Formula	Symmetry	System	Method	Remark	Result
monoclinic HfO2	P21/c	La on Hf's site next to interstitial Cu, charge -2, atom: Cu with 3 O at 1.94 to 2.44 Å and 4 Hf at 2.56 to 2.80 Å, part of the defect	r²SCAN ΔSCF	such values missed their lab check, which had only other elements	core-level Cu 2p binding-energy shift (relative to Cu on Hf's site at charge -3) 2.33 eV; initial-state part of the Cu 2p shift (relative to Cu on Hf's site at charge -3) 3.05 eV; final-state (screening) part of the Cu 2p shift (relative to Cu on Hf's site at charge -3) -0.72 eV
alpha-quartz SiO2	-	Hf-Cu pair (Hf_Si–Cu_i), charge +1, atom: Cu with 4 O at 2.05 to 2.14 Å, part of the defect	r²SCAN ΔSCF	such values missed their lab check, which had only other elements	core-level Cu 2p binding-energy shift (relative to interstitial Cu at charge +1) -0.31 eV; initial-state part of the Cu 2p shift (relative to interstitial Cu at charge +1) -0.23 eV; final-state (screening) part of the Cu 2p shift (relative to interstitial Cu at charge +1) -0.08 eV